Calculated properties

With PET-OMat-S (machine-learned potential), we obtain for La2Zn3Cd in P-6m2, #187 (remark: doubtful: the cell and its end members may not have kept one structure) an excess enthalpy over a mechanical mixture of P6/mmm LaCd2 and P6/mmm LaZn2 of 16.38 meV/atom.

Calculations on LaZnCd in P63/mmc, #194 with LDA (remark: doubtful: the cell and its end members may not have kept one structure) yield an excess enthalpy over a mechanical mixture of P6/mmm LaCd2 and P6/mmm LaZn2 of 31.59 meV/atom.